Calculated properties

## LaPt2PdSi2 in P-3m1
DFT-HSE06 results
remark: doubtful: it includes the strain energy of another functional's geometry
ΔHf: -1.11 eV/atom

## Al4PN3 in Pm-3m
DFT-PBEsol results
orientationally averaged effective hole mass (harmonic average): 0.416 m0
G_Hill: 157.8 GPa
VRH-averaged elastic modulus E: 370.9 GPa
highest phonon frequency at q = 0 for the cell used in the calculation: 703.5 1/cm
Hill-averaged Poisson ratio: 0.175
polycrystalline longitudinal elastic wave velocity vl: 10.54 km s⁻¹

## Co2AgAl3 in P4/mmm
PBEsol+SOC results
near-Fermi-level density of states (DOS, window half-width ≈ 0.2 eV): 0.534 states/eV per atom

## Sc2GaAl5N8 in Cm, neutral Al vacancy (V(Al)) (site 3 of 4), 32-atom cell
DFT-r2SCAN results
mean radial shift ⟨Δr⟩ of the defect's first neighbours (negative if inward): 0.243 Å
greatest distance moved by any host atom: 0.251 Å